Computed values

Crystal	Space group	experimental value	Theory	Result
TiTeSe	P3m1, no. 156	TiTeSe (CdI2 type, P-3m1): density 5.79 g/cm³ (X-ray diffraction)	r2SCAN+D4	density 5.61 g/cm³; energy above competing phases -8 meV/atom; states at Fermi level 0.33 per eV per atom
Re2C	P63/mmc, no. 194	-	r2SCAN	density 18.50 g/cm³; energy above competing phases -31 meV/atom; cohesive energy 7.55 eV/atom; states at Fermi level 0.22 per eV per atom
CaPtF6	R-3, no. 148	density 4.86 g/cm³ (LiSbF6 type, powder)	r2SCAN+rVV10	density 5.21 g/cm³; energy above competing phases -84 meV/atom; cohesive energy 4.31 eV/atom
Ba2CeO4	Pbam	-	r2SCAN	density 6.12 g/cm³; energy above competing phases -11 meV/atom; cohesive energy 6.02 eV/atom
PtGaSi	F-43m, no. 216	-	r2SCAN	density 9.74 g/cm³; energy above competing phases 26 meV/atom; cohesive energy 4.94 eV/atom; states at Fermi level 0.34 per eV per atom
Ba2FeCrO8	P21/m	-	r2SCAN+U	density 4.62 g/cm³; energy above competing phases 61 meV/atom
Y2O2(SO4)	C2/c	-	r2SCAN	density 4.79 g/cm³; energy above competing phases -56 meV/atom; cohesive energy 6.09 eV/atom
MgNiGe	Pnma, no. 62	-	r2SCAN	density 5.76 g/cm³; energy above competing phases -10 meV/atom; cohesive energy 3.78 eV/atom; states at Fermi level 0.39 per eV per atom
Cs2Ge2O3	I213, no. 199	-	r2SCAN+rVV10	density 4.92 g/cm³; energy above competing phases 56 meV/atom; cohesive energy 4.22 eV/atom
Rh2SiTe2	P-3m1, no. 164	-	r2SCAN	density 7.69 g/cm³; energy above competing phases 179 meV/atom; cohesive energy 4.46 eV/atom; states at Fermi level 0.51 per eV per atom
CaYSi4N7	P63, no. 173	-	r2SCAN	density 3.73 g/cm³; cohesive energy 5.93 eV/atom
cubic Hf3N4	I-43d	density 13.06 g/cm³ (cubic (c-Hf3N4))	r2SCAN	density 13.02 g/cm³; energy above competing phases 87 meV/atom; cohesive energy 7.25 eV/atom